First-principles data

1. Cu3AuSb8 [C2/m]: SevenNet-0 (machine-learned potential) (remark: doubtful: it relaxed to a cell whose proportions differ from the given one's by over 8%) bulk modulus 63 GPa
2. CmCo$_2$ [Fd-3m, no. 227]: optB86b-vdW (remark: not the ground state; doubtful: it includes the strain energy of another functional's geometry) formation energy 0.86 eV per atom
3. B2 CoGa [Pm-3m], at 3 GPa: DFT (r2SCAN) lattice constant a 2.830 Å, density 9.424 g/cm³, mean distance to the nearest neighbour 2.451 Å, shortest distance from Co to its first shell of neighbours 2.451 Å, longest distance from Co to its first shell of neighbours 2.451 Å, change in volume -1.434 %; vs experimental value: CoGa (CsCl type, Pm-3m) at ambient pressure: a = 2.882 Å
4. CaMg2Pt3 [P4/mmm], on the lattice of CaMg2Au3: DFT (PBEsol) (remark: without LO-TO splitting) highest zone-center phonon 260 cm⁻¹
5. Ni2C [I4/mcm]: OFR2 density of states within about 0.2 eV of the Fermi level 0.400 states/eV per atom
6. Sc$_2$Rh$_2$Zn [Immm, no. 71]: optB88-vdW (remark: doubtful: it includes the strain energy of another functional's geometry) formation energy -0.81 eV per atom
7. NaKTe [P-62m, no. 189]: hybrid DFT (HSE06) calculated band gap 1.86 eV
8. InAl2N3 [P-3m1], +0.8% uniaxial strain along [11-20]: SG4 volume 9.7 Å³ per atom
9. LuZr$_3$ [Pmm2, no. 25]: MACE-MPA-0 (machine-learned potential) lowest optical phonon at the zone centre (negative if imaginary) 64.52 cm⁻¹
10. D022 NbAl$_3$ [I4/mmm, no. 139]: optB88-vdW calculated band gap 0.00 eV; vs experimental value: NbAl3 (tI8 (Al3Ti type), I4/mmm): band gap 0 eV (a metal, no gap)
11. LaTe$_2$ [C2/m, no. 12]: DFT (r2SCAN) formation energy -1.52 eV per atom
12. CuZnSb [Cmcm], on the lattice of CuZnBi: r2SCAN+rVV10 calculated band gap 0.00 eV